First-principles data

1. Sn₂Sb₂Te₅ (#164): DFT-HSE06 calculated minimum direct band gap 0.44 eV
2. beta-Mg3As2 (P-3m1): DFT-HSE06 calculated minimum direct band gap 1.70 eV, calculated band gap with SOC 1.49 eV, theoretical density 3.49 g/cc, decomposition energy ΔE_d (compound minus competing phases) 24 meV atom⁻¹; vs expt.: Mg3As2 (Mn2O3 type, Ia-3): density 3.148 g/cm³; Mg3As2 (cubic, Ia-3): band gap 2.6 eV